amorphous InGaZnO4, O atom (neighbours Ga at 1.85 Å (which has 4 O), Zn at 1.89 Å (3 O), Zn at 1.98 Å (4 O); 3.93 Å from the defect) at an O vacancy (charge +2; the missing O was bonded to 2 Ga and 1 Zn; nearest metals Zn at 1.8 Å, Ga at 2.2 Å, Ga at 2.3 Å, Zn at 2.9 Å and Zn at 3.4 Å) | LAK ΔSCF on r2SCAN geometries (remark: not checked against measurements; a learned potential made the glass; without the cell's charged background, about 0.2 eV higher per unit of positive charge) | oxygen 1s core-level binding energy minus its mean value in the film without defects 0.43 eV
α-cristobalite SiO2(101) with OSiMe3 and OH coverages of 2.4 and 2.4 nm⁻², O atom (in OH; bonded to H, and to C of the surface; accepting an H bond from O, donating an H bond to O) of reacted H2O2 (split into CH4O (with CH3 from the slab, with no bond to the surface) and OH (on Si)), adsorbed at an areal density of 0.61/nm² | PBEsol ΔSCF on r2SCAN+rVV10 geometries (remark: not checked against measurements; one of several forms of this termination; other products may be lower) | O 1s XPS chemical shift vs. O bonded to both H and O in the free H2O2 molecule -3.36 eV
a-Al2O3/a-InGaZn4O7 stack, O atom (bonded to 4 Zn at 1.93 to 2.28 Å; 1.4 Å into the amorphous InGaZn4O7 from the interface) in a stack | HSE06 ΔSCF (remark: atoms' shifts narrowly missed their lab check; one small model of the interface) | O 1s core-level shift with respect to the mean binding energy in the a-InGaZn4O7 interior -0.48 eV
a-In–Ga–Zn–O with cation ratio In:Ga:Zn = 3:2:1, O atom (neighbours Ga at 1.86 Å (which has 5 O), Zn at 2.01 Å (5 O), In at 2.13 Å (6 O)), defect-free, melt-quenched sample 2 | HSE06 ΔSCF on r2SCAN geometries (remark: not checked against measurements; a learned potential made the glass) | oxygen 1s core-level binding energy minus its mean value in the film without defects -0.80 eV
ZnO, substitutional phosphorus impurity at the zinc site (P_Zn), charge +3, atom: O with 1 P at 1.57 Å and 1 Zn at 2.25 Å, 1.6 Å from the defect | r2SCAN ΔSCF (remark: such values missed their lab check) | O 1s binding energy shift with respect to the pristine bulk 3.15 eV | O 1s BE shift due to initial-state effects, relative to the perfect lattice 2.62 eV | final-state contribution to the O 1s core-level shift relative to the perfect crystal 0.53 eV
bare m-HfO2(-111) surface, O atom (bonded to Mo, and to Hf of the surface) of intact adsorbed MoO2Cl2, adsorbed at an areal density of 0.76/nm² | r2SCAN ΔSCF on r2SCAN+rVV10 geometries (remark: not checked against measurements) | O 1s binding energy shift relative to O bonded to Mo in gas-phase MoO2Cl2 -2.35 eV | initial-state O 1s chemical shift referenced to Mo-bonded O in the free MoO2Cl2 molecule -0.87 eV | screening term in ΔEB(O 1s) relative to Mo-bound O in MoO2Cl2(g) -1.48 eV
amorphous In2O3, O atom (neighbours In at 2.03 Å (which has 5 O), In at 2.19 Å (6 O), In at 2.21 Å (6 O), In at 2.22 Å (5 O); 2.58 Å from the defect) at an O vacancy (charge +2; the missing O was bonded to 4 In; nearest metals In at 1.9 Å, In at 2.3 Å, In at 2.6 Å, In at 2.8 Å and In at 3.0 Å) | r2SCAN ΔSCF (remark: not checked against measurements; a learned potential made the glass; without the cell's charged background, about 0.2 eV higher per unit of positive charge) | oxygen 1s core-level binding energy minus its mean value in the film without defects 0.81 eV
SiO2 on Si(001) under 1.5% biaxial tension, O atom (bonded to 1 Si at 1.53 Å; 0.0 Å from the defect's centre; 5.5 Å into the amorphous SiO2 from the interface) at an O dangling bond (backed by one Si) (charge -1; 5.5 Å into the amorphous SiO2 from the interface) in a stack | HSE06 ΔSCF (remark: atoms' shifts narrowly missed their lab check; one small model of the interface) | O 1s core-level shift with respect to the mean binding energy in the interior of a-SiO2 without the defect -5.43 eV
α-alumina, Bi-for-Al substitution, charge 0, atom: O with 3 Al at 1.80 to 1.93 Å, 1 Bi at 2.15 Å and 1 O at 2.30 Å, 2.1 Å from the defect | r2SCAN ΔSCF (remark: such values missed their lab check) | O 1s binding energy shift with respect to the pristine bulk -0.61 eV | O 1s BE shift due to initial-state effects, relative to the perfect lattice -0.27 eV | final-state contribution to the O 1s core-level shift relative to the perfect crystal -0.34 eV